[r2SCAN meta-GGA] V2Pd8NiRu [C2/m], +2.4% uniaxial strain parallel to [010]: atomic volume = 14.1 Å^3/atom
[vdW-DF-C09] zinc blende magnesium selenide [F-43m], under biaxial strain of +1.6% in the (001) plane: atomic volume = 26.9 Å^3/atom
[SevenNet-l3i5 (machine-learned potential)] V3In [Cmmm]: atomic volume = 15.5 Å^3/atom
[PBEsol+U] Cu6S2Se [I4/mmm]: atomic volume = 14.6 Å^3/atom